Calculations on AgZn2GaS4 (I-42m) with r2SCAN yield an energy of formation of -0.80 eV/atom.
Calculations on Ta4Pd3Te16 (C2/m) with r2SCAN+rVV10 yield a shear modulus of 19 GPa and a Young's modulus of 48 GPa.
Calculations on the (11-21) surface of UCoSn (P-62m) with r2SCAN yield an adsorption energy of whole NH3 in r2SCAN of -0.87 eV.
Calculations on interstitial Cu in MgCdSi2As4 (I-4) with a hydrogen-like model (on r2SCAN's band mass) (remark: a hydrogen-like estimate) yield a defect's donor level by DD-RSH-CAM, below the conduction-band bottom of 0.03 eV and a defect's deepest level by DD-RSH-CAM, from the nearer band edge of 0.03 eV.